Q: What does HSE06 on r²SCAN geometries give for an O atom (bonded to 2 Ga and 1 Zn; 3.60 Å from the defect) at interstitial H (charge -1; as a hydroxyl; nearest metals Ga at 2.4 Å, Zn at 2.6 Å, In at 2.8 Å, Zn at 3.3 Å and Zn at 3.4 Å) in low-density non-crystalline InGaZnO4 (mass density 4.75 g/cm³) (remark: such values missed their lab check; a learned potential made the glass; metals trap two of the electrons, and in HSE06 such forms are almost never as stable as charge +1; includes a lasting rearrangement of the glass; the sign means little, as η is near 1)?
A: The ¹⁷O quadrupolar coupling constant C_Q is 4.65 MHz.

Q: What does HSE06 on r²SCAN geometries give for an O atom (bonded to 2 In and 2 Zn; 3.68 Å from the defect) at an O vacancy (charge 0; the missing O was bonded to 1 Ga and 2 Zn; nearest metals Ga at 1.6 Å, Zn at 1.7 Å, Zn at 1.8 Å, In at 3.0 Å and Ga at 3.4 Å) in a-InGaZnO (In:Ga:Zn = 5:1:3) (remark: such values missed their lab check; a learned potential made the glass; the sign means little, as η is near 1)?
A: The ¹⁷O quadrupolar coupling constant C_Q is -3.95 MHz.

Task: estimate the r²SCAN with semicore states result for an O atom (bonded to 2 In and 1 Ga at 1.87 to 2.19 Å) in a-InGaZnO (In:Ga:Zn = 4:2:3) (pristine structure from quench run 1) (remark: such values missed their lab check; a learned potential made the glass).
Answer: ¹⁷O quadrupolar coupling constant C_Q 4.44 MHz

Q: What does LAK on r²SCAN geometries give for an O atom (bonded to 1 In, 1 Ga and 1 Zn; 2.84 Å from the defect) at an O vacancy holding two H (charge +2; as one H on metal and a hydroxyl; the missing O was bonded to 1 Ga and 3 Zn; nearest metals Ga at 1.8 Å, Zn at 2.1 Å, Zn at 2.3 Å, Zn at 2.8 Å and Zn at 3.3 Å) in a-InGaZnO (In:Ga:Zn = 1:3:6) (remark: such values missed their lab check; a learned potential made the glass; the structure isn't a minimum in HSE06)?
A: The ¹⁷O quadrupolar coupling constant C_Q is 5.03 MHz.

Task: estimate the LAK on r²SCAN geometries result for an O atom (bonded to 1 In, 1 Ga and 2 Zn; 3.96 Å from the defect) at interstitial H (charge -1; as a hydroxyl; nearest metals Zn at 2.4 Å, Zn at 2.4 Å, Ga at 3.1 Å, In at 3.4 Å and Ga at 3.4 Å) in a-InGaZnO (In:Ga:Zn = 1:1:4) (remark: such values missed their lab check; a learned potential made the glass; metals trap two of the electrons, and in HSE06 such forms are almost never as stable as charge +1; the sign means little, as η is near 1).
Answer: ¹⁷O quadrupolar coupling constant C_Q -1.65 MHz

Q: What does LAK on r²SCAN geometries give for an O atom (bonded to 1 In, 1 Ga and 1 Zn at 1.88 to 2.09 Å) in a-InGaZnO (In:Ga:Zn = 2:1:2) (pristine structure from quench run 2) (remark: such values missed their lab check; a learned potential made the glass)?
A: The ¹⁷O quadrupolar coupling constant C_Q is 4.32 MHz.

Q: What does HSE06 on r²SCAN geometries give for an O atom (bonded to 1 In and 2 Ga at 1.86 to 2.06 Å) in amorphous In-Ga-Zn oxide (In:Ga:Zn = 1:2:1) (defect-free, quenched sample 3) (remark: such values missed their lab check; a learned potential made the glass)?
A: The ¹⁷O quadrupolar coupling constant C_Q is 5.71 MHz.

Q: What does HSE06 on r²SCAN geometries give for an O atom (bonded to 3 In at 2.14 to 2.19 Å) in a-InGaZnO (In:Ga:Zn = 4:1:1) (pristine structure from quench run 4) (remark: such values missed their lab check; a learned potential made the glass)?
A: The ¹⁷O quadrupolar coupling constant C_Q is -1.87 MHz.

Task: estimate the r²SCAN result for an O atom (bonded to 3 Ga and 1 Zn; to 3 Ga without the defect; 3.72 Å from the defect) at an O vacancy (charge +2; the missing O was bonded to 3 Ga; nearest metals Ga at 2.3 Å, Ga at 2.3 Å, Ga at 2.6 Å, Ga at 2.8 Å and Ga at 3.5 Å) in gallium zinc oxide (amorphous, 5 Ga per 1 Zn) (remark: such values missed their lab check; a learned potential made the glass).
Answer: ¹⁷O quadrupolar coupling constant C_Q -3.15 MHz and electric field gradient asymmetry parameter 0.55

Q: What does HSE06 on r²SCAN geometries give for an O atom (bonded to 2 In, 1 Ga and 1 Zn; 2.99 Å from the defect) at an O vacancy (charge +2; the missing O was bonded to 1 In, 1 Ga and 2 Zn; nearest metals Zn at 2.4 Å, Zn at 2.4 Å, Ga at 2.6 Å, Zn at 3.3 Å and Ga at 3.4 Å) in amorphous In-Ga-Zn oxide (In:Ga:Zn = 1:1:2) (remark: such values missed their lab check; a learned potential made the glass; includes a lasting rearrangement of the glass)?
A: The ¹⁷O quadrupolar coupling constant C_Q is -3.90 MHz.

Task: estimate the r²SCAN with semicore states result for an O atom (bonded to 1 In, 1 Ga and 2 Zn at 1.95 to 2.20 Å) in amorphous In-Ga-Zn oxide (In:Ga:Zn = 1:3:2) (defect-free, quenched sample 3) (remark: such values missed their lab check; a learned potential made the glass).
Answer: ¹⁷O quadrupolar coupling constant C_Q -2.05 MHz

Q: What does HSE06 on r²SCAN geometries give for an O atom (bonded to 3 In and 1 Zn; 3.63 Å from the defect) at an O vacancy holding one H (charge +1; as H on metal; the missing O was bonded to 1 In and 3 Zn; nearest metals Zn at 2.0 Å, Zn at 2.0 Å, In at 2.4 Å, Zn at 2.4 Å and Zn at 3.2 Å) in indium zinc oxide (amorphous, 1 In per 3 Zn) (remark: such values missed their lab check; a learned potential made the glass)?
A: The ¹⁷O quadrupolar coupling constant C_Q is 3.25 MHz.

Task: estimate the r²SCAN with semicore states result for an O atom (bonded to 1 In and 3 Zn at 1.97 to 2.07 Å) in indium zinc oxide (amorphous, 1 In per 2 Zn) (pristine structure from quench run 1) (remark: such values missed their lab check; a learned potential made the glass; the sign means little, as η is near 1).
Answer: ¹⁷O quadrupolar coupling constant C_Q 2.48 MHz

Q: What does r²SCAN give for an O atom (bonded to 1 In and 2 Ga; 2.79 Å from the defect) at an O vacancy holding one H (charge -1; as H on metal; the missing O was bonded to 1 In and 2 Ga; nearest metals Ga at 1.6 Å, Ga at 2.2 Å, In at 2.5 Å, Ga at 2.7 Å and Ga at 3.5 Å) in a-InGaZnO (In:Ga:Zn = 2:3:1) (remark: such values missed their lab check; a learned potential made the glass; it may ionize in a larger cell; metals trap two of the electrons, and in HSE06 such forms are almost never as stable as charge +1)?
A: The ¹⁷O quadrupolar coupling constant C_Q is 3.61 MHz and the electric field gradient asymmetry parameter is 0.55.

Task: estimate the r²SCAN result for an O atom (bonded to 4 In; to 3 In without the defect; 3.41 Å from the defect) at an O vacancy holding two H (charge +2; as one H on metal and a hydroxyl; the missing O was bonded to 3 In; nearest metals In at 2.1 Å, In at 2.1 Å, In at 2.3 Å, In at 3.4 Å and In at 3.6 Å) in indium zinc oxide (amorphous, 5 In per 1 Zn) (remark: such values missed their lab check; a learned potential made the glass; includes a lasting rearrangement of the glass).
Answer: ¹⁷O quadrupolar coupling constant C_Q 4.52 MHz and electric field gradient asymmetry parameter 0.38

Q: What does LAK on r²SCAN geometries give for an O atom (of a hydroxyl; neighbours In at 2.14 Å (which has 6 O), In at 2.17 Å (6 O), In at 2.20 Å (5 O); H at 1.044 Å; 1.04 Å from the defect) at interstitial H (charge +1; as a hydroxyl; nearest metals In at 2.5 Å, In at 2.6 Å, In at 2.7 Å, In at 2.7 Å and In at 2.7 Å) in In2O3 in the amorphous phase (remark: such values missed their lab check; a learned potential made the glass; the sign means little, as η is near 1)?
A: The ¹⁷O quadrupolar coupling constant C_Q is -3.15 MHz and the electric field gradient asymmetry parameter is 0.82.

Q: What does r²SCAN give for an O atom (bonded to 2 In, 1 Ga and 1 Zn; 3.89 Å from the defect) at interstitial H (charge -1; as H on metal; nearest metals In at 1.8 Å, Zn at 2.0 Å, In at 2.8 Å, In at 2.9 Å and Ga at 2.9 Å) in a-InGaZnO (In:Ga:Zn = 2:1:1) (remark: such values missed their lab check; a learned potential made the glass; usually not the lowest form at this charge)?
A: The ¹⁷O quadrupolar coupling constant C_Q is 2.66 MHz and the electric field gradient asymmetry parameter is 0.76.

Q: What does r²SCAN give for an O atom (bonded to 1 In and 2 Ga; 2.89 Å from the defect) at an O vacancy (charge 0; the missing O was bonded to 1 In, 1 Ga and 2 Zn; nearest metals Ga at 1.7 Å, Zn at 1.8 Å, Zn at 1.9 Å, In at 2.6 Å and Ga at 3.3 Å) in a-InGaZnO (In:Ga:Zn = 3:1:2) (remark: such values missed their lab check; a learned potential made the glass)?
A: The ¹⁷O quadrupolar coupling constant C_Q is 5.95 MHz and the electric field gradient asymmetry parameter is 0.45.

Q: What does r²SCAN give for an O atom (bonded to 3 In; 3.04 Å from the defect) at an O vacancy (charge 0; the missing O was bonded to 4 In; nearest metals In at 2.0 Å, In at 2.0 Å, In at 2.5 Å, In at 3.0 Å and Zn at 3.4 Å) in a-InGaZnO (In:Ga:Zn = 10:1:1) (remark: such values missed their lab check; a learned potential made the glass; it may ionize in a larger cell)?
A: The ¹⁷O quadrupolar coupling constant C_Q is 4.10 MHz and the electric field gradient asymmetry parameter is 0.04.

Q: What does HSE06 on r²SCAN geometries give for an O atom (bonded to 3 In; to 4 In without the defect; 3.94 Å from the defect) at interstitial H (charge -1; as a hydroxyl; nearest metals In at 2.7 Å, In at 2.7 Å, Ga at 2.9 Å, In at 3.0 Å and In at 3.0 Å) in indium gallium oxide (amorphous, 1 In per 1 Ga) (remark: such values missed their lab check; a learned potential made the glass; metals trap two of the electrons, and in HSE06 such forms are almost never as stable as charge +1; the sign means little, as η is near 1)?
A: The ¹⁷O quadrupolar coupling constant C_Q is 3.42 MHz.

Q: What does r²SCAN give for an O atom (bonded to 1 In, 1 Ga and 1 Zn at 1.83 to 2.25 Å) in a-InGaZnO (In:Ga:Zn = 3:1:1) (pristine structure from quench run 3) (remark: such values missed their lab check; a learned potential made the glass)?
A: The ¹⁷O quadrupolar coupling constant C_Q is 3.58 MHz and the electric field gradient asymmetry parameter is 0.38.

Q: What does LAK on r²SCAN geometries give for an O atom (bonded to 3 Ga at 1.84 to 2.26 Å) in Ga2O3 in the amorphous phase (pristine structure from quench run 4) (remark: such values missed their lab check; a learned potential made the glass; the sign means little, as η is near 1)?
A: The ¹⁷O quadrupolar coupling constant C_Q is -4.31 MHz.

Q: What does HSE06 on r²SCAN geometries give for an O atom (bonded to 2 In and 1 Ga at 1.89 to 2.16 Å) in a-InGaZnO (In:Ga:Zn = 1:4:1) (pristine structure from quench run 2) (remark: such values missed their lab check; a learned potential made the glass)?
A: The ¹⁷O quadrupolar coupling constant C_Q is 5.46 MHz.

Task: estimate the LAK on r²SCAN geometries result for an O atom (bonded to 1 In and 3 Zn; 3.31 Å from the defect) at an O vacancy holding two H (charge +2; as one H on metal and a hydroxyl; the missing O was bonded to 3 In; nearest metals In at 2.1 Å, In at 2.2 Å, In at 2.9 Å, Zn at 3.5 Å and In at 3.6 Å) in indium zinc oxide (amorphous, 1 In per 5 Zn) (remark: such values missed their lab check; a learned potential made the glass).
Answer: ¹⁷O quadrupolar coupling constant C_Q 3.35 MHz

Task: estimate the LAK on r²SCAN geometries result for an O atom (bonded to 2 In, 1 Ga and 1 Zn at 1.93 to 2.20 Å) in a-InGaZnO (In:Ga:Zn = 5:1:6) (pristine structure from quench run 1) (remark: such values missed their lab check; a learned potential made the glass).
Answer: ¹⁷O quadrupolar coupling constant C_Q 1.70 MHz